Calculated properties

VSnS2Se2 [P-3m1], -1% biaxial strain in the (0001) plane
functional: OFR2
computed bandgap energy: 0.00 eV

trigonal InAl<sub>3</sub>B<sub>2</sub>Sb<sub>6</sub> [P3m1, no. 156]
functional: PET-OMat-S (machine-learned potential)
compression modulus: 53 GPa